ScAuTe2 (space group R-3m) by r2SCAN meta-GGA => density 7.811 g/cm³, mean nearest-neighbour (NN) spacing 2.973 Å, lattice parameter along the a axis 4.220 Å, c-axis lattice parameter 20.55 Å, ⟨d⟩ from the Au site to its 6 NNs 2.990 Å
Lu₅SbBi₄ (space group No. 87), constrained to the Y₅SbBi₄ lattice by r2SCAN meta-GGA => N(E) within ~0.2 eV of EF 0.107 states/eV per atom